First-principles data

polar Pca2₁ Hf<sub>0.5</sub>Zr<sub>0.5</sub>O<sub>2</sub> with cation-site fractions of 3.12% Ba and 3.12% W, at zero stress, single quasirandom Hf<sub>15</sub>Zr<sub>15</sub>BaWO<sub>64</sub> supercell without domain walls, tensor axes: 1 long axis, 3 along P (P = 0 in fluorite) | r2SCAN+rVV10 | frozen-ion piezoelectric stress coefficient e33: 0.63 C m⁻² | internal-strain term of e33: -2.49 C m⁻² | elastic stiffness coefficient C33, clamped-ion contribution: 430 GPa
Ca-doped wurtzite ZnS with Ca on 41.7% of cation sites, fully relaxed, single Zn<sub>28</sub>Ca<sub>20</sub>S<sub>48</sub> SQS, single domain | r2SCAN+rVV10 | frozen-ion piezoelectric stress coefficient e33: -0.39 C m⁻² | internal-strain term of e33: 1.61 C m⁻² | elastic stiffness coefficient C33, clamped-ion contribution: 132 GPa
Hf<sub>0.5</sub>Zr<sub>0.5</sub>O<sub>2</sub>:Mg (Pca2₁, 6.25% cation-site substitution, 3.12% of O sites vacant for charge balance), (111) film, -2% biaxial strain, Hf<sub>15</sub>Zr<sub>15</sub>Mg<sub>2</sub>O<sub>62</sub> SQS cell, single domain, axis 1 = long axis, axis 3 ∥ P (fluorite reference) | r2SCAN+rVV10 | frozen-ion piezoelectric stress coefficient e33: 0.54 C m⁻² | internal-strain term of e33: -1.79 C m⁻² | elastic stiffness coefficient C33, clamped-ion contribution: 464 GPa
polar orthorhombic (Pca21) ZrO2 with Sn on 6.25% of the cation sites, (111) film at 0% biaxial strain, one quasi-random Zr30Sn2O64 cell, single domain, axis 1 the long one and 3 along the polarization as counted from fluorite | r2SCAN+rVV10 | frozen-ion piezoelectric stress coefficient e33: 0.64 C m⁻² | internal-strain term of e33: -2.72 C m⁻² | elastic stiffness coefficient C33, clamped-ion contribution: 424 GPa